Computed values

Ca<sub>3</sub>Ag<sub>2</sub>F<sub>8</sub> (calcium silver fluoride) [P2/m] / r²SCAN / mean net atomic charge of Ag from Bader analysis 0.74 e / mean net atomic charge of Ca from Bader analysis 1.68 e / mean net atomic charge of F from Bader analysis -0.82 e
C15 Co<sub>2</sub>Pu [Fd-3m] / r²SCAN / mean net atomic charge of Pu from Bader analysis 0.88 e / mean net atomic charge of Co from Bader analysis -0.44 e
Mo-Cr-Ni-Ir compound MoCrNiIr [Pmmm] / r²SCAN / mean net atomic charge of Mo from Bader analysis 0.65 e / mean net atomic charge of Cr from Bader analysis 0.77 e / mean net atomic charge of Ni from Bader analysis -0.27 e / mean net atomic charge of Ir from Bader analysis -1.15 e
Sc-Ru-Ga compound Sc<sub>2</sub>RuGa [P4/mmm] / r²SCAN / mean net atomic charge of Sc from Bader analysis 1.48 e / mean net atomic charge of Ru from Bader analysis -1.78 e / mean net atomic charge of Ga from Bader analysis -1.19 e
Rb<sub>3</sub>NdAc<sub>2</sub>S<sub>6</sub> (rubidium neodymium actinium sulfide) [C2/m] / r²SCAN+rVV10 / mean net atomic charge of Rb from Bader analysis 0.80 e / mean net atomic charge of Nd from Bader analysis 1.97 e / mean net atomic charge of Ac from Bader analysis 2.06 e / mean net atomic charge of S from Bader analysis -1.42 e
CaFeRuSi<sub>2</sub> (calcium iron ruthenium silicide) [I-4m2] / r²SCAN / mean net atomic charge of Ca from Bader analysis 1.38 e / mean net atomic charge of Fe from Bader analysis 0.13 e / mean net atomic charge of Ru from Bader analysis -1.00 e / mean net atomic charge of Si from Bader analysis -0.26 e
C14H10Cl2N2 [P21/c] / r²SCAN+rVV10 / mean net atomic charge of C from Bader analysis 0.10 e / mean net atomic charge of H from Bader analysis 0.08 e / mean net atomic charge of N from Bader analysis -0.83 e / mean net atomic charge of Cl from Bader analysis -0.27 e
V2RuIr [Amm2] / r²SCAN / mean net atomic charge of V from Bader analysis 1.14 e / mean net atomic charge of Ru from Bader analysis -0.81 e / mean net atomic charge of Ir from Bader analysis -1.47 e